First-principles data

Calculations on Pca2₁ ZrO<sub>2</sub> with 6.25% La on cation sites, compensated by vacancies on 1.56% of O sites ((001) thin film, in-plane biaxial strain 0%, one Zr<sub>30</sub>La<sub>2</sub>O<sub>63</sub> quasirandom supercell, homogeneous ferroelectric switching along the polar/spacer layer-exchange path) with r2SCAN+rVV10 (remark: this method missed its lab check; real films switch at far lower fields) yield an intrinsic coercive field from the maximum slope of the switching path, forward of 8.0 MV/cm and a backward intrinsic coercive field (maximum-slope estimate from the switching path) of 2.4 MV/cm.

With r2SCAN, we obtain for the Sn–N complex (Sn<sub>Ga</sub>–N<sub>i</sub>) in wurtzite gallium mononitride (P6<sub>3</sub>mc) (charge 0, C1 but nearly Cs symmetry, local vibrational mode: the 4th highest of 4, in a phonon gap) (remark: its lab check passed, but had no case like this) a Δω<sub>harm</sub> (¹⁴N → ¹⁵N at the defect N) of -4.7 cm^-1 and a ¹⁴N → ¹⁵N isotope shift of the harmonic frequency for an N atom 1.57 Å from the defect N atom of -4.4 cm^-1.